First-principles data

| crystal | symmetry | method | extinction coefficient κ of the film at a wavelength of 193 nm | 193 nm refractive index (RI) of the film | thickness giving an optical density (OD) of 3 at a wavelength of 193 nm [nm] |
|---|---|---|---|---|---|
| La2Pd2Al | Immm | r2SCAN, with independent particles | 1.93 | 1.10 | 58 |